Computed values

Compound, Symmetry, Case, Method, Remark, Result
Y2InGaS6, P-6m2, -, HSE06@PBE, -, "calculated direct gap E_g,dir 1.262 eV"
Li2NbTaSe6, R-3, -, PET-OMAD-S (machine-learned potential), -, min. optical phonon freq. at Γ (imag. as negative) -56.36 cm-1
K2NiO2, #139, -, LAK, -, net magnetic moment μ 0.40 Bohr magnetons per atom
ordered Sn0.4Si0.6C, #156, -, LAK, -, calculated band gap E_g 1.68 eV
IrPtSi2, #31, -, PBEsol, -, N(E_F) 0.131 states/eV per atom
TaNb5, #10, -, RPBE, -, average DOS within approximately ±0.2 eV of the Fermi level 1.398 states/eV per atom
CdSnO3, #12, under biaxial strain of -2% in the (001) plane, PBE, -, m_e* 0.17 m0
Al4SbAs3, P-43m, -1.5% uniaxial strain along [001], CHGNet 0.3.0+D3(BJ) (machine-learned potential), -, V/N 23.7 Å³ per atom
Rb2PtC2, P-3m1, -, PBE, -, m_e* 0.29 m0
alpha-cristobalite-like CO2, P41212, "+1.5% uniaxial strain along [001], other dimensions held", PET-OMAD-S+D3(BJ) (machine-learned potential), -, E_strain 1.095 meV/atom; uniaxial stress (tension positive) 3.142 GPa
AgAl7, P-6m2, -, PET-OMat-S (machine-learned potential), -, formation energy 0.02 eV atom⁻¹
In2Al2PAs3, #25, -, MACE-MPA-0+D3(BJ) (machine-learned potential), -, θ_D from the mean sound velocity 284.4 K
CaCH2Se3Cl, #12, -, BLYP, doubtful: it includes the strain energy of another functional's geometry, formation energy -0.52 eV atom⁻¹
Fe2CoPd, #123, -, WC, -, net magnetic moment μ 1.89 Bohr magnetons per atom
Cu2SnBi, P-6m2, -, PET-OMat-S (machine-learned potential), -, G_Hill 27.67 GPa; isotropic Young's modulus in the Voigt–Reuss–Hill (VRH) scheme 73.68 GPa; C11 104.9 GPa; C12 63.05 GPa; C13 52.07 GPa; C33 110.9 GPa
TiPt2S2Se4, -, "sheet, -2% uniaxial strain along a shortest lattice vector", SCAN, -, hole effective mass (harmonic mean over directions) 0.297 m0